Formula & Space group & Case & Functional & Remark & Result \\
\hline
Ru2Al3 & I4/mmm & vacancy-mediated Zr diffusion, on the Al sublattice, in a pair with one Al vacancy & RPBE on r2SCAN geometries & not checked against measurements; a lower, disordered structure isn't counted & binding energy of the solute–vacancy pair (positive values mean binding) 0.02 eV \\
crystalline InGaZnO4 (R3m) containing 7.7×10²⁰ cm⁻³ of substitutional W on 6.25% of the Zn positions & - & Ga/Zn layer-ordered crystal, charge-neutral dopants repeated periodically, cell at the pristine-host r2SCAN lattice, dopant site 3m, spin-orbit omitted & r2SCAN & not checked against measurements & centre energy of the second-lowest minority-spin W d band in the conduction band relative to Ev 5.00 eV; bottom of the second-lowest minority-channel W d state in the conduction band, referenced to the valence band top 4.92 eV; second-lowest minority-spin W-d level in the conduction band, top edge vs. VBM 5.11 eV; filling fraction of the second-lowest W d level in the conduction band for the minority spin 0.0 %; fraction on W of the second-lowest minority-spin W d level in the conduction band 50 % \\
reaction Ir(EtCp)(chd)* → Ir(cyclo[C(CH2CH2)CHCHCHCH])(chd)* + H* on Ir(100) & - & chd: 1,3-cyclohexadiene & harmonic transition-state theory on optB88-vdW//rev-vdW-DF2 & the same calculation in rev-vdW-DF2 missed its lab check on barriers & log10 of the reactive sticking coefficient at 300 °C 0.0 \\
gas-phase reaction Sc(N(CH3)2)3 + BH3 → ScH(N(CH3)2)2 + BH2N(CH3)2 & - & - & r2SCAN-D4//ωB97X-D3(BJ) & not checked against measurements & ΔrH(298 K) -67.7 kJ/mol \\
Co(tmeda)Cl2* + SiH3* → Co(tmeda)Cl* + SiH3Cl* on the Si-terminated CoSi2(111) surface & - & tmeda: tetramethylethylenediamine & optB88-vdW//rev-vdW-DF2 & this method puts whole depositions too far uphill & ΔE of reaction with adsorbates at infinite separation 0.23 eV \\
zircon-type hafnium orthosilicate & - & Co atom occupying a Hf lattice site (Co_Hf), M_tot = 3 μ_B at q = -2, M_tot = 2 μ_B at q = -3 & HISS & the carrier changes its orbital on the way; such barriers missed their lab check, and real ones can be far lower & classical electron trapping barrier from configuration-coordinate potential energy curves, defect charge -2 before capture 0.14 eV; electron capture barrier from Marcus theory (initial charge state -2) 0.13 eV \\
4H-carborundum & P63mc & Sc–F defect pair (Sc_Si–F_i), 4H, q = 0, sites: C (4 Si at 1.89 Å) and Si (4 C at 1.88–1.89 Å) & r2SCAN & such values missed their lab check & initial-state Si 2p core-level binding-energy shift relative to the perfect crystal (single atom 3.2 Å from the defect center, lower value of the 2 inequivalent sites at that distance) -0.14 eV; average initial-state Si 2p core-level shift (CLS, binding-energy scale) from pristine bulk for 3 atoms in the shell 3.2 Å from the defect center, higher in value of the shell's 2 environments 0.03 eV; initial-state chemical shift of the Si 2p binding energy with respect to the defect-free host, averaged over 2 atoms located 3.3 Å from the center of the defect -0.09 eV; initial-state chemical shift of the C 1s binding energy with respect to the defect-free host, averaged over 2 atoms located 3.5 Å from the center of the defect 0.17 eV; initial-state chemical shift of the C 1s binding energy with respect to the defect-free host, averaged over 2 atoms located 4.8 Å from the center of the defect -0.20 eV; Si 2p initial-state CLS (binding-energy scale, perfect-crystal reference) of one atom at a distance of 5.1 Å from the defect centre 0.25 eV \\
reaction NiCp(NO)* → Ni(cyclo[CCHCHCHCH])(NO)* + H* on Al-terminated NiAl(100) & - & - & rev-vdW-DF2 & this method puts whole depositions too far uphill; an adsorbate's ring lies on the surface, and has nearly left its metal & ΔE of reaction with adsorbates at infinite separation -0.27 eV \\
amorphous In-Zn oxide (In:Zn = 2:1) & - & O atom (bonded to 3 In; 2.69 Å from the defect) at an O vacancy holding two H (charge +2; as one H on metal and a hydroxyl; the missing O was bonded to 4 In; nearest metals In at 1.9 Å, In at 2.4 Å, In at 2.5 Å, In at 2.9 Å and Zn at 3.5 Å) & r2SCAN & not checked against measurements; a learned potential made the glass; without the cell's charged background, about 0.2 eV higher per unit of positive charge; with the core hole its sign may differ & initial-state O 1s binding energy relative to the average for oxygen in the defect-free film 0.04 eV; O 1s binding energy shift without final-state effects, relative to the same atom in the absence of the defect 0.32 eV \\
bare NiSi(010), in the setting Pnma, whose b is the shortest axis & - & surface Ni atom (bonded to 4 Si, and to Zr of the adsorbate; 0.1 Å below the adsorbate-free surface's top heavy atom) beside intact adsorbed Zr(NEtMe)4, coverage 0.44 per nm² & r2SCAN on r2SCAN+rVV10 geometries & the thin slab distorts; the surface is metastable, as it has a lower form; partly dissociated, with a bond stretched by over 18% & atoms-in-molecules (AIM) charge on Ni in the ground state -0.69 e; q_Bader(Ni) with the core hole (hole charge included) -0.28 e \\
indium gallium oxide (amorphous, 1 In per 2 Ga) & - & In atom (bonded to 5 O at 2.05 to 2.16 Å), melt-quench model no. 6, without defects & r2SCAN & such values missed their lab check, which had only other elements; a learned potential made the glass & ¹¹⁵In quadrupole coupling C_Q (eQV_zz/h) 81 MHz; asymmetry parameter η of the electric field gradient tensor 0.73 \\
a regular Si-Si bond with added S near the interface of SiO2 on Si0.75Ge0.25(001) strained to Si & - & 1.6 Å into the Si0.75Ge0.25 from interface 1 & HSE06 & one site in one model; not checked against measurements & passivation reaction energy (negative if exothermic) exchanging atoms with orthorhombic S8 (Fermi level at mid-gap of Si0.75Ge0.25) -0.65 eV; passivation reaction energy (negative if exothermic) from H2S, releasing H2 (Fermi level at mid-gap of Si0.75Ge0.25) -0.23 eV \\
Ta4N5 & I4/m & K atom occupying a Ta lattice site (K_Ta) & r2SCAN & not checked against measurements & defect formation energy of dissolved K, chemical potentials fixed by bulk K and bulk Ta 5.11 eV \\
H2O* → OH* + H* on Mo(110) precovered with 2.9 (CH3)3CN/nm² & - & surface cell area 1.75 nm² & rev-vdW-DF2 & this method missed its lab check on clean surfaces' barriers & intrinsic activation energy of the surface step, from the adsorbed reactant 0.31 eV; Ea,rev (from separately adsorbed products) 1.90 eV \\
zinc-blende SiGe & F-43m & Ag on Si's site, an ordered alloy, net spin 2 μB at charge +1 and 1 μB at charge 0 & r2SCAN & the spin is unsure; this method missed its lab check & (0/+1) defect level above the top of the valence band 0.05 eV; (0/+1) defect level below the bottom of the conduction band 0.72 eV \\
perovskite CaTiO3 with 2 K for Ca and 1 O vacancy in 8 formula units & - & lowest arrangement found, stress-free, space group Pm, pseudocubic axes a ≤ b ≤ c, single domain at 0 K and fixed strain & r2SCAN+rVV10 with PBEsol's Born charges and ε∞ & this method missed its lab check; the perovskite cell's tilts and polarity may come from its cation order; the cell is polar, so this may be a frozen ferroelectric's response; r2SCAN+rVV10 overestimates undoped CaTiO3's permittivity & dielectric constant along a between fields of ±1 MV/cm 156; Pa(1 MV/cm) − Pa(0) 13.76 μC/cm2; dielectric energy density under a field of 1 MV/cm applied along a 4.76 J/cm³ \\
single quintuple layer of Al2Se2Te in the α-In2Se3 type with Se-Al-Se-Al-Te atomic sheets from the bottom & - & polarization-flipped form, relaxed in-plane lattice, relative to polar (tetrahedral site at bottom) & r2SCAN & not checked against measurements & energy measured from that of the polar configuration 79.86 meV per 5-atom cell \\
AlN(10-10) surface with every topmost Al capped by one OH and every topmost N by one H & - & C atom (bonded to 3 H and Al; one of 3 alike) of intact adsorbed AlMe3, adsorbate coverage of 1.08 per nm² & r2SCAN ΔSCF on r2SCAN+rVV10 geometries & its lab check passed, but had no case like this; the surface is metastable, as it has a lower form & C 1s BE (vs. E_vac of the adsorbate-free surface, one-point calibration to experiment) 287.48 eV \\
indium zinc oxide (amorphous, 1 In per 1 Zn) & - & O atom (neighbours Zn at 1.90 Å (which has 4 O), Zn at 1.99 Å (5 O), In at 2.03 Å (4 O); 3.15 Å from the defect) at an O vacancy holding one H (charge +1; as H on metal; the missing O was bonded to 1 In and 2 Zn; nearest metals Zn at 1.8 Å, Zn at 1.9 Å, In at 2.4 Å, In at 3.4 Å and Zn at 3.5 Å) & r2SCAN & such values missed their lab check; a learned potential made the glass & oxygen-17 quadrupolar coupling C_Q -3.39 MHz; asymmetry parameter η of the electric field gradient tensor 0.76 \\
surface step SiF2CH3* → CH3* + SiF2* on molybdenum/silicon-terminated tetragonal MoSi2(110) & - & - & optB88-vdW//rev-vdW-DF2 & not checked against measurements & ΔE of reaction with adsorbates at infinite separation 0.55 eV \\
Ca-Nb co-doped wurtzite GaN with 25% Ca and 12.5% Nb on the cation sites & - & cell and ions relaxed to zero stress, one Ga30Ca12Nb6N48 SQS cell, single ferroelectric domain & r2SCAN+rVV10 & this method missed its lab check & d31 -4.2 pm/V; d15 -9.7 pm/V \\
one F atom on free-standing monolayer 1H-MoS2 with two S vacancies, one in each face and as close as they can be & - & - & RPBE-D3(0) on r2SCAN+rVV10 geometries & r2SCAN+rVV10 missed the one such barrier measured; bonds of the sheet break open; only between two bound sites, not for getting free; leaving the opening costs more; partly strain, at r2SCAN+rVV10's lattice constant & activation energy for crossing the sheet from the site where it lands 2.33 eV \\
anion-doped polar o-HfO2 with 3.12% of the anion sites occupied by C and 3.12% of the O sites vacant as charge compensation & - & Hf32C2O60 supercell, zero stress & r2SCAN & not checked against measurements & cell parameter a 5.240 angstrom; b 5.000 angstrom; unit-cell parameter c 5.091 angstrom \\
the reaction SiH2I2* → SiHI2* + H* on Si-terminated TaSi2(10-12) precovered with 6.5 I per nm² & - & 1.53 nm² cell & RPBE//rev-vdW-DF2 & the surface itself rearranges; the layer rearranges into a higher form than its reference, and a lower one may exist; the barrier may be far too high, as the path may not begin at the reactant's lowest pose; the search may have missed a lower arrangement of the layer; a lower path, on which other bonds change too, may exist & Ea,rev (from separately adsorbed products) 1.60 eV \\
amorphous InGaZnO_x (In/Ga/Zn molar ratio 1/1/2) & - & Zn atom (bonded to 4 O at 1.93 to 2.06 Å), melt-quench model no. 7, without defects & HSE06 on r2SCAN geometries & such values missed their lab check; a learned potential made the glass & ⁶⁷Zn NMR quadrupolar coupling parameter C_Q 16.0 MHz \\
bare monoclinic HfO2(001) & - & surface Hf atom (bonded to 4 O, and to O of the adsorbate; 0.7 Å below the adsorbate-free surface's top heavy atom) beside intact adsorbed AlMe2(OiPr), coverage 0.95 per nm² & r2SCAN ΔSCF on r2SCAN+rVV10 geometries & its lab check passed, but had no case like this; the surface is metastable, as it has a lower form; its calibration, in a metal, may not carry over; at best metastable, as a reacted form is lower; a bond of the surface opens; less sure for a transition metal in a compound & Hf 4f7/2 BE (vs. E_vac of the adsorbate-free surface, one-point calibration to experiment) 22.12 eV \\
ruthenium monosilicide & Pm-3m & Cr at an interstitial site (Cr_i) & RPBE on r2SCAN geometries & not checked against measurements; it pushes an atom of Si off its site & Cr defect formation energy (reference: elemental bulk Cr) 6.25 eV \\
gas-phase abstraction reaction of B(CH3)3 with NH2 to give B(CH2)(CH3)2 and NH3 & - & - & ωB97M-V//ωB97X-D3(BJ) & - & ΔrH(298 K) -46.4 kJ/mol; Gibbs free energy of reaction at 100 °C and 1 bar -48.9 kJ/mol; Gibbs free energy of reaction at 200 °C and 1 bar -50.1 kJ/mol; Gibbs free energy of reaction at 300 °C and 1 bar -51.4 kJ/mol; Gibbs free energy of reaction at 400 °C and 1 bar -52.7 kJ/mol \\
a Ge vacancy near the interface of pseudomorphic Si on Si0.75Ge0.25(001) & - & 7.5 Å into the Si0.75Ge0.25 from interface 1, at a site bonded to 2 Ge + 2 Si & HSE06 & one site in one model & net spin moment of the cell at charge +2 0.00 μ_B; closest Si···Ge approach across the vacancy at charge state +2 3.85 angstrom \\
a 5-atom Sb cluster on bare Ge(100), with buckled dimers (p(2×2)) & - & lowest form found, unreacted with the surface & r2SCAN+rVV10 & this method missed its lab check; may include a change of the surface itself; the intact adatom is only metastable & binding energy per atom relative to isolated adatoms (positive = bound) 0.46 eV; energy to remove one atom from the cluster as an isolated adatom -0.03 eV \\
elementary step *EtCp + *O → *cyclo[C(CHCH3)CHCHCHCH] + *OH over Rh(100) & - & - & r2SCAN+rVV10//rev-vdW-DF2 & not checked against measurements & ΔE of reaction with adsorbates at infinite separation -0.55 eV \\
gallium zinc oxide (amorphous, 5 Ga per 1 Zn) & - & O atom (bonded to 2 Ga and 1 Zn at 1.82 to 2.20 Å), melt-quench model no. 4, without defects & r2SCAN & such values missed their lab check; a learned potential made the glass & oxygen-17 quadrupolar coupling C_Q 4.18 MHz; asymmetry parameter η of the electric field gradient tensor 0.71 \\